* amorphous ternary oxide containing gallium and zinc in a mole ratio of 5 to 1, Zn atom (bonded to 5 O; 2.77 Å from the defect) at an O vacancy (charge +2; the missing O was bonded to 2 Ga and 2 Zn; nearest metals Ga at 2.2 Å, Ga at 2.4 Å, Zn at 2.5 Å, Zn at 2.8 Å and Ga at 3.4 Å): HSE06 on r²SCAN geometries (remark: such values missed their lab check; a learned potential made the glass) quadrupole coupling C_Q of ⁶⁷Zn -10.2 MHz
* elementary step ZrBr2* → ZrBr* + Br* on D0₂₃-type ZrAl3(110) with Al termination: RPBE//rev-vdW-DF2 (remark: the saddle has no imaginary mode on a rigid slab) activation barrier from the adsorbed reactant 0.53 eV
* transition state for conversion of TaH(CH3O)4 and H2 into TaH2(CH3O)3 and CH3OH by homogeneous vapor-phase protonolysis, reaction path with spin multiplicity 1: ωB97X-D3(BJ) magnitude of the imaginary frequency 1152 cm-1, Ta-H distance (additional bond between the two reactants) 2.04 Å, Ta-H Mayer bond order (additional bond between the two reactants) 0.22, total Hirshfeld charge on the first reactant's atoms 0.00 e
* AlF3 + GeH3 → AlF2 + GeH3F (abstraction, gas phase): CCSD(T)//ωB97X-D3(BJ) (remark: the same calculation in ωB97M-V missed its lab check on activation energies; the saddle lies below the separated products; its basis overbinds saddles with such heavy atoms, so the barrier is probably too low) activation enthalpy at 298 K (from separated reactants, doublet path) 61.1 kJ/mol
* amorphous In-Ga-Zn oxide (In:Ga:Zn = 5:1:6), Zn atom (neighbours O at 1.97, 1.98 and 1.98 Å; H at 1.59 Å; nearest metal Zn at 2.84 Å; 1.59 Å from the defect) at an O vacancy with one H 2.5 Å away (charge -1; as H on metal; the missing O was bonded to 2 In and 2 Zn; the metals nearest to the vacant site are In at 1.6 Å, In at 1.9 Å, In at 2.5 Å, Zn at 2.5 Å and Zn at 2.8 Å): r2SCAN (remark: not checked against measurements; a learned potential made the glass; it may ionize in a larger cell; metals trap two of the electrons, and in HSE06 such forms are almost never as stable as charge +1; includes a lasting rearrangement of the glass; without the cell's charged background, about 0.2 eV higher per unit of positive charge; with the core hole its sign may differ) initial-state Zn 1s binding-energy shift (relative to its element's mean in the defect-free film) 0.32 eV, initial-state Zn 1s binding-energy shift (relative to the same atom without the defect) 0.61 eV
* TaCl5* → TaCl4* + Cl* on Ta-precovered, Si-terminated TaSi2(10-12) (17.7 Ta/nm²), simulation cell of 1.53 nm² in the surface plane: RPBE//rev-vdW-DF2 (remark: the layer has a lower arrangement that the search missed; the surface itself rearranges) energy of the transition state relative to the gas-phase reactant -3.77 eV, energy of the transition state less that on the clean surface, both relative to the gas -3.95 eV
* H elimination from adsorbed SiH4 to adsorbed SiH3 on Si-terminated PtSi(011) (lattice axes b < a < c) carrying 17.7 Pt/nm², simulation cell of 1.58 nm² in the surface plane: rev-vdW-DF2 (remark: this method missed its lab check on clean surfaces' barriers; the saddle has no imaginary mode on a rigid slab) energy of the transition state relative to the gas-phase reactant -0.18 eV
* interstitial Cl in amorphous InGaZnO4, at a site where it rests at charge -1 as a chloride ion, with Cl bonded to Zn at 2.63 Å, In at 2.69 Å, Zn at 2.81 Å, In at 2.96 Å, Fermi level at the conduction band minimum, against ½Cl2: r2SCAN (remark: a learned potential made the glass; not checked against measurements; one site in one model) formation energy (charge -1) -1.12 eV
* interstitial C defect in the near-interface region of an Al2O3/4H-SiC(0001) stack, 1.0 Å into the amorphous Al2O3 from interface 1, the Si face, (0001), of 4H-SiC against Al2O3, bonded to 1 O + 1 Si at charge +2, bonded to 1 Al + 1 H + 1 O + 1 Si at charge -2: r2SCAN (remark: one site in one model; includes a wider rearrangement of the stack; the defect moves or rebonds away from this site; not converged with the cell's size; the same calculation in HSE06 missed its lab check) effective correlation energy U (charge -1) 0.50 eV
* clean Co(0001), recoil ejection of Co from the surface, single trajectory, 7.9 eV given to the Co atom on top of the slab (9 Co-Co bonds to the surface), directed 25° off the outward normal along a random unobstructed azimuth, 0.63 nm² lateral cell, 0 K: r²SCAN molecular dynamics gain in potential energy (at 11.99 fs) 0.61 eV, gain in potential energy (at 23.29 fs) 1.30 eV, gain in potential energy (at 35.24 fs) 2.04 eV, gain in potential energy (at 48.07 fs) 2.86 eV, gain in potential energy (at 64.56 fs) 3.81 eV, gain in potential energy (at 80.36 fs) 4.53 eV
* SiO2 on Si0.5Ge0.5(001) coherently strained to Si, Si dangling bond (backed by two Si and one Ge, a centre of the Pb family) near the interface, 0.9 Å into the Si0.5Ge0.5 from interface 1, total charge 0, reaction: Si• + HF → Si-F + H: r²SCAN+rVV10 (remark: one path at one site in one model; the released atom ends up bonded, not free; an end point may not be fully relaxed; the path dips below its end; not checked against measurements) reaction energy (final less initial state) -0.06 eV
* WSi2 (C11b) (211) twin boundary with Ta on W sites, one solute per 0.85 nm² of boundary area: RPBE (remark: not checked against measurements) segregation energy from a substitutional site in bulk WSi2 (negative if bound) (most stable site) -0.23 eV
* loss of one Br atom from adsorbed MoO2Br2 to the Mo(321) surface, leaving MoO2Br* and Br*, at a bromine precoverage of 6.3 atoms per nm², simulation cell of 1.11 nm² in the surface plane: r²SCAN+rVV10//rev-vdW-DF2 (remark: the same calculation in rev-vdW-DF2 missed its lab check on clean surfaces' barriers; the saddle has no imaginary mode on a rigid slab; the layer rearranges into a higher form than its reference, and a lower one may exist; the clean surface's value is doubtful) energy of the transition state less that on the clean surface, both relative to the gas 3.31 eV
* rutile germanium dioxide in P42/mnm, Sb_Ge-Vac_O pair, minimum-energy configuration at every charge state: HSE06 (remark: the pair may not be bound; not checked against measurements) change in formation energy at a hydrostatic volume change of -1.5% (charge +3, Fermi level at the valence band top) 247 meV, change in formation energy at a hydrostatic volume change of +1.5% (charge +3, Fermi level at the valence band top) -258 meV, change in formation energy at -2% biaxial strain in the (001) plane (charge +3, Fermi level at the valence band top) 264 meV, change in formation energy at +2% biaxial strain in the (001) plane (charge +3, Fermi level at the valence band top) -397 meV, change in formation energy at -1% strain under uniaxial stress along [100] (charge +3, Fermi level at the valence band top) 21 meV, change in formation energy at +1% strain under uniaxial stress along [100] (charge +3, Fermi level at the valence band top) -69 meV
* a-In–Ga–Zn–O with cation ratio In:Ga:Zn = 2:1:2, Ga atom (bonded to 5 O; to 4 O without the defect; 2.69 Å from the defect) at an O vacancy (charge 0; the missing O was bonded to 2 Ga and 1 Zn; nearest metals Ga at 1.3 Å, Zn at 1.9 Å, Ga at 2.7 Å, Zn at 2.8 Å and In at 3.4 Å): HSE06 on r²SCAN geometries (remark: such values missed their lab check; a learned potential made the glass; includes a lasting rearrangement of the glass) quadrupole coupling C_Q of ⁷¹Ga -25.3 MHz
* single Co adatom on the Al(111) surface whose outermost layer is one-quarter Sn: r²SCAN+rVV10 (remark: not checked against measurements; the adatom is metastable, as it's lower once it enters or rearranges the surface; it may sink or react before it hops; a lower route may have been missed; functionals disagree on its spin; the added element's arrangement is assumed) hopping diffusion barrier in the easiest direction 0.804 eV, barrier for exchange with a surface atom 0.616 eV
* HCHO* dissociating to HCO* + H* on Ir(111) at 2.5 Me-amd/nm², 1.61 nm² cell, Me-amd: N,N'-dimethylacetamidinate: optB88-vdW//rev-vdW-DF2 (remark: the same calculation in rev-vdW-DF2 missed its lab check on clean surfaces' barriers) activation barrier from the adsorbed reactant 0.16 eV, reverse activation barrier from the separately adsorbed products 0.70 eV
* rutile SnO2(110) hydroxylated to 4.7 terminal OH and 4.7 bridging OH per nm², In atom (in CH3In; bonded to C, and to 4 O of the surface) of the adsorbed product of the step O-H* + O-InMe2* → (O)2InMe* + CH4 (earlier: InMe3 binds at O-H and loses Me as CH4), surface concentration Γ = 0.78 nm⁻²: r²SCAN ΔSCF on r²SCAN+rVV10 geometries (remark: not checked against measurements; the product may have lower forms) core-level In 3d5/2 binding-energy shift (relative to In bonded to 3 C in gaseous InMe3) -0.16 eV, initial-state part of the In 3d5/2 shift (relative to In bonded to 3 C in gaseous InMe3) 0.95 eV, final-state (screening) part of the In 3d5/2 shift (relative to In bonded to 3 C in gaseous InMe3) -1.11 eV
* Ru in P63/mmc, ordered alloy with In on 1 of 16 Ru sites, neutral Ru15In cell of symmetry P-6m2, in tension along [0001], other stresses relaxed: r2SCAN (remark: run without spin, though a magnetic state lies lower at the highest stress) strain energy (at 1% tensile strain) 1.9 meV/atom, strain energy (at 2.5% tensile strain) 11.9 meV/atom, strain energy (at 5% tensile strain) 45.1 meV/atom, strain energy (at 7.5% tensile strain) 94.6 meV/atom, strain energy (at 10% tensile strain) 153.6 meV/atom, strain energy (at 12.5% tensile strain) 215.1 meV/atom
* β-PbF2 (111) surface, reaction Pb* + F* + H(Me2amd)(g) → Pb(Me2amd)* + HF(g) (Me2amd = N,N'-dimethylacetamidinate) at a top Pb atom (originally bonded to 7 F), lateral cell area of 1.35 nm²: RPBE//r²SCAN+rVV10 (remark: not checked against measurements; may include a rearrangement of the surface) reaction energy of the ligand's uptake 2.46 eV
* 4H-silicon carbide, Al_Si-O_C pair, 4H polytype, charge 0, spin 1/2, on the hexagonal site of C and the quasi-cubic site of Si, about C1 symmetry, nucleus: Si with 4 C at 1.87 to 1.89 Å, 2.9 Å from the atom with the most spin, the 3rd highest in isotropic coupling's size of 3 such: PBEsol on HSE06 geometries (remark: the isotropic part lacks core polarization) isotropic ²⁹Si hyperfine coupling a -23.3 MHz, axial ²⁹Si hyperfine coupling b (A∥ = a + 2b) -1.74 MHz
* amorphous ternary oxide containing indium and zinc in a mole ratio of 1 to 2, metal with a share of the trapped electrons at an O vacancy (charge 0): HSE06 ΔSCF on r²SCAN geometries (remark: not checked against measurements; a learned potential made the glass; some sites may ionize in a larger cell; some sites aren't minima in HSE06; some sites include a lasting rearrangement of the glass) core-level In 3d binding-energy shift (relative to its element's mean in the defect-free film, mean over 21 sites where that is In) -0.25 eV, core-level In 3d binding-energy shift (relative to its element's mean in the defect-free film, lowest of 21 sites where that is In) -0.77 eV, core-level In 3d binding-energy shift (relative to its element's mean in the defect-free film, highest of 21 sites where that is In) 0.27 eV, scatter (1σ) of the core-level In 3d binding-energy shift (over 21 sites where that is In) 0.31 eV, core-level In 3d binding-energy shift (relative to its element's mean in the defect-free film, mean over the 6 sites where it's bonded to 3 O) -0.10 eV, core-level In 3d binding-energy shift (relative to its element's mean in the defect-free film, mean over the 10 sites where it's bonded to 4 O) -0.23 eV
* near-interface H interstitial in the o-Hf0.5Zr0.5O2(100)/a-SiO2 stack, 6.2 Å into the orthorhombic Hf0.5Zr0.5O2 from interface 2, bonded to 1 O at charge +1, bonded to 1 Hf + 1 Zr at charge -1, Fermi level at the VBM of orthorhombic Hf0.5Zr0.5O2, against H2 molecules: HSE06 (remark: one site in one model; the H stays a proton, with its electrons on the stack's own atoms; not checked against measurements) formation energy (charge 0) 2.52 eV
* a-In–Ga–Zn–O with cation ratio In:Ga:Zn = 1:4:1, Ga atom (bonded to 5 O; to 4 O without the defect; 2.94 Å from the defect) at an O vacancy (charge +2; the missing O was bonded to 3 Ga; nearest metals Ga at 2.4 Å, Ga at 2.8 Å, Ga at 2.9 Å, Ga at 3.2 Å and Ga at 3.3 Å): HSE06 on r²SCAN geometries (remark: such values missed their lab check; a learned potential made the glass; includes a lasting rearrangement of the glass) quadrupole coupling C_Q of ⁷¹Ga -33.5 MHz
* gaseous Hf(CH2Ph)Cl3, name: (benzyl)trichlorohafnium: G0W0@ωB97X-D3(BJ)//ωB97X-D3(BJ) (remark: not checked against measurements) binding energy of occupied level 25 (counted from the highest, with levels of like energy grouped) 27.2 eV
* PbTiO3(001) thin-film capacitor (polar tetragonal P4mm phase) with Co-terminated CoAl(001) electrodes at zero bias (short circuit), 16 cation planes thick, ending in TiO2 below and PbO above, CsCl-type CoAl strained to fit the film, abrupt single-domain model, polarized away from the top interface, at the interface that the polarization points away from: r²SCAN+rVV10 (remark: not checked against measurements) distance from the film's outermost cations to the electrode's first plane 2.36 Å, buckling of the electrode's first plane 0.23 Å, Bader charge of the nearer half of the electrode 1.60 e/nm², mean Bader charge of the film's outermost O -1.17 e, greatest height of the film's O beyond its outermost cations 0.43 Å
* amorphous ternary oxide containing indium and zinc in a mole ratio of 5 to 1, In atom (bonded to 5 O; 1.90 Å from the defect) at an O vacancy (charge +2; the missing O was bonded to 3 In; nearest metals In at 1.9 Å, In at 2.0 Å, In at 2.2 Å, In at 3.7 Å and In at 3.9 Å): r2SCAN (remark: not checked against measurements; a learned potential made the glass; without the cell's charged background, about 0.2 eV higher per unit of positive charge; with the core hole its sign may differ) initial-state In 1s binding-energy shift (relative to its element's mean in the defect-free film) 0.24 eV, initial-state In 1s binding-energy shift (relative to the same atom without the defect) 0.03 eV
* additional germanium atom in the amorphous Ti38B25N37 matrix, largest interstitial voids as initial sites, relaxed, arithmetic mean over sites: r2SCAN (remark: a learned potential made the glass) Bader charge of Ge (at the easiest hop's saddle) 0.10 e, Bader volume of Ge (at the easiest hop's saddle) 16.7 Å³, magnetic moment of Ge (at the easiest hop's saddle) 0 μB, distance from Ge to its nearest atom (at the easiest hop's saddle) 2.00 Å
* single Cl adatom on unpassivated W-terminated WC(0001): rev-vdW-DF2 (remark: not checked against measurements) adsorption energy from the free atom (negative if bound) -4.600 eV
* HfO2/SiO2 on Si0.75Ge0.25(001) pseudomorphically strained to Si, O atom (bonded to 2 Si at 1.61 to 1.63 Å with an angle of 147°; 2.5 Å from the defect's centre; 1.0 Å into the amorphous SiO2 from the Si0.75Ge0.25/SiO2 interface at the channel's upper face) at an O vacancy with added F (charge +1; at the Si0.75Ge0.25/SiO2 interface at the channel's upper face) in a stack: r²SCAN ΔSCF on HSE06 geometries (remark: atoms' shifts narrowly missed their lab check; one small model of the interface; the alloy is an ordered stand-in) core-level O 1s binding-energy shift (relative to the same atom without the defect) 0.69 eV
* amorphous In-Ga-Zn oxide (In:Ga:Zn = 3:2:1), In atom (bonded to 5 O; 3.34 Å from the defect) at an O vacancy with two H 2.1 and 4.1 Å away (charge +2; as one H on metal and a hydroxyl; the missing O was bonded to 1 In and 2 Ga; the metals nearest to the vacant site are Ga at 2.4 Å, In at 2.5 Å, Ga at 2.6 Å, In at 3.2 Å and In at 3.3 Å): r2SCAN (remark: not checked against measurements; a learned potential made the glass; without the cell's charged background, about 0.2 eV higher per unit of positive charge; with the core hole its sign may differ) initial-state In 1s binding-energy shift (relative to its element's mean in the defect-free film) 0.24 eV, initial-state In 1s binding-energy shift (relative to the same atom without the defect) 0.06 eV
* amorphous ternary oxide containing indium and zinc in a mole ratio of 2 to 1, Zn atom (bonded to 4 O; 3.76 Å from the defect) at interstitial H (charge -1; as H on metal; nearest metals Zn at 1.9 Å, In at 2.0 Å, Zn at 2.1 Å, Zn at 2.8 Å and In at 3.3 Å): LAK on r²SCAN geometries (remark: such values missed their lab check; a learned potential made the glass; usually not the lowest form at this charge) quadrupole coupling C_Q of ⁶⁷Zn 13.1 MHz